Crystal	Symmetry	System	Functional	Result
B2 OsSi	-	neutral Os vacancy (V$_{Os}$), supercell size: 32 atoms	vdW-DF-cx	density of states within about 0.4 eV of the Fermi level 0.260 states/eV per atom
C$_4$SiTa$_4$Ti$_3$	P3m1	neutral Ta antisite on the Ti site (Ta$_{Ti}$) (site 3 of 3), supercell size: 48 atoms	rev-vdW-DF2	density of states within about 0.4 eV of the Fermi level 0.499 states/eV per atom
Pt2NiZn	P4/mmm	-	r²SCAN	density of states within about 0.4 eV of the Fermi level 0.864 states/eV per atom
Hf2ZrC2N	P-3m1	neutral N-on-C antisite, 24-atom cell	HSE	density of states within about 0.4 eV of the Fermi level 0.153 states/eV per atom
Hf$_2$Se$_7$Ta$_2$Te	Pm	-	r²SCAN	density of states within about 0.4 eV of the Fermi level 0.359 states/eV per atom
Hf6InGaN	F-43m	-	r²SCAN	density of states within about 0.4 eV of the Fermi level 0.731 states/eV per atom; energy of mixing from Hf6In2N and Hf6Ga2N in the Fm-3m structure 8.384 meV/atom
Mn-Au-In compound MnAu$_5$In	P4/mmm	neutral Mn vacancy (V$_{Mn}$), supercell size: 28 atoms	HSE	density of states within about 0.4 eV of the Fermi level 0.302 states/eV per atom; spin polarisation near the Fermi level -1.22 %; net spin moment of the cell 14.29 μB; largest spin moment on one atom 4.615 μB
PtS$_2$SnTe$_2$	P3m1	As substitutional on S (As$_{S}$) (site 1 of 2), substitution level 1/8	LDA	density of states within about 0.4 eV of the Fermi level 0.276 states/eV per atom